Simulation summary

1. clean Ir(111), surface Ir atom (bonded to 9 Ir, and to C of the adsorbate; 0.1 Å above the adsorbate-free surface's top heavy atom) beside reacted ZnEt2 (split into C2H5Zn (on Ir) and C2H5 (on Ir)), coverage = 0.98/nm2: r2SCAN ΔSCF on r2SCAN+rVV10 geometries (remark: its lab check passed, but had no case like this; other products may be lower) EB(Ir 4f7/2) (EF = 0, calibrated to one experimental line) 60.48 eV, Ir 4f7/2 chemical shift referenced to the substrate's own Ir 4f7/2 line -0.33 eV, ΔBE_initial(Ir 4f7/2) vs. substrate peak -0.45 eV, final-state contribution to the Ir 4f7/2 core-level shift relative to the substrate peak 0.12 eV